Simulation summary

Task: estimate the ωB97M-V//ωB97X-D3(BJ) result for the gas-phase dissociation InMe(OMe)2⁻ → InMe(OMe) + OCH3⁻ (remark: not checked against measurements).
Answer: energy change on dissociation at 0 K 2.55 eV

Task: estimate the ωB97M-V//ωB97X-D3(BJ) result for the gas-phase dissociation tBuSH⁻ (in loosely held pieces) → StBu⁻ + H (parent molecule: tert-butanethiol) (remark: not checked against measurements; the ion is at best metastable).
Answer: energy change on dissociation at 0 K 1.18 eV

Q: What does ωB97M-V//ωB97X-D3(BJ) give for CrO2Br⁺ → CrO2⁺ + Br (gas phase) (remark: not checked against measurements; unsure, as CCSD(T) disagrees; the double hybrid and the other functionals disagree; a ground state's spin is unsure)?
A: The energy change on dissociation at 0 K is 2.02 eV.

Q: What does ωB97M-V//ωB97X-D3(BJ) give for the gas-phase dissociation InH2(OSiMe3)⁻ → InH2⁻ + OSiMe3 (remark: not checked against measurements)?
A: The energy change on dissociation at 0 K is 3.63 eV.

Task: estimate the ωB97M-V//ωB97X-D3(BJ) result for HfOI2⁺ → HfOI⁺ + I (gas phase) (remark: not checked against measurements).
Answer: energy change on dissociation at 0 K 1.62 eV

Q: What does ωB97M-V//ωB97X-D3(BJ) give for the gas-phase dissociation FeBr(CO)⁻ → Fe(CO)⁻ + Br (remark: not checked against measurements; spin-contaminated)?
A: The energy change on dissociation at 0 K is 4.83 eV.

Q: What does ωB97M-V//ωB97X-D3(BJ) give for gas-phase bond cleavage in WS3⁻ yielding WS2 + S⁻ (remark: not checked against measurements; a ground state's spin is unsure)?
A: The energy change on dissociation at 0 K is 6.28 eV.

Q: What does ωB97M-V//ωB97X-D3(BJ) give for the gas-phase dissociation SbH2(OMe)⁻ → SbH(OMe)⁻ + H (remark: not checked against measurements)?
A: The energy change on dissociation at 0 K is 1.51 eV.

Task: estimate the ωB97M-V//ωB97X-D3(BJ) result for the gas-phase dissociation C6HF5⁺ → C6HF4 (SMILES Fc1[c]cc(F)c(F)c1F) + F⁺ (parent molecule: pentafluorobenzene) (remark: not checked against measurements).
Answer: energy change on dissociation at 0 K 13.40 eV

Task: estimate the ωB97M-V//ωB97X-D3(BJ) result for InBr3(C2H4)⁺ → InBr2(C2H4)⁺ + Br (gas phase) (remark: not checked against measurements).
Answer: energy change on dissociation at 0 K 0.75 eV

Q: What does ωB97M-V//ωB97X-D3(BJ) give for the gas-phase dissociation ZnCl(NEt2)⁻ → Zn(NEt2) + Cl⁻ (remark: not checked against measurements)?
A: The energy change on dissociation at 0 K is 1.52 eV.

Q: What does ωB97M-V//ωB97X-D3(BJ) give for the gas-phase dissociation Si(NHtBu)⁻ → Si + NHtBu⁻ (remark: not checked against measurements; a ground state's spin is unsure; the ion is at best metastable)?
A: The energy change on dissociation at 0 K is 3.46 eV.